GGA-PBEsol gives the band of the Si-O stretch of OH bonded to Si (mixed with the bend of OH bonded to Si; motion of the slab's own bonds; the higher in wavenumber of 2 such; 6 modes per cell) at the reacting site before the step O-HfCl3* + Me2NNH2 → O-HfCl2(NHNMe2)* + HCl (earlier: HfCl4 binds at O-H and loses Cl as HCl) on (101) surface of α-cristobalite SiO2 with 4.9 Q³ silanols/nm² (in-plane cell area of 1.6 nm²) (remark: such values missed their lab check in r2SCAN+rVV10) a harmonic band position averaged over modes with intensities as weights of 930 cm-1.

r²SCAN+rVV10 gives the band of the antisymmetric Hf-O stretch of O bonded to two Hf (mixed with the bend of OH bonded to two Hf; one mode per cell) at the reacting site after the step O-H* + HfCl4 → O-HfCl3* + HCl on OH-terminated amorphous HfO2 (6.7 OH nm⁻²) (in-plane cell area of 1.2 nm²) (remark: such values missed their lab check in r2SCAN+rVV10; one small patch, and a learned potential made the glass; the product may have lower forms) a harmonic vibrational frequency of 795 cm-1.